First-principles data

| Compound | Case | Functional | Remark | Shortest bond length Hf-N [Å] | Longest bond length Hf-N [Å] | Bond length Hf-O (to the surface) [Å] | Height above the adsorbate-free surface's top heavy atom [Å] |
|---|---|---|---|---|---|---|---|
| hydroxylated (0001) surface of α-Al2O3 with OH coverages of 5.1 nm⁻² (terminal) and 5.1 nm⁻² (bridging) | Hf atom (in C9H24HfN3; bonded to 3 N, and to O of the surface) of the adsorbed product of the step O-H* + Hf(NEtMe)4 → O-Hf(NEtMe)3* + HNEtMe, coverage 0.73 per nm² | r2SCAN+rVV10 | the product may have lower forms | 2.02 | 2.05 | 1.95 | 1.9 |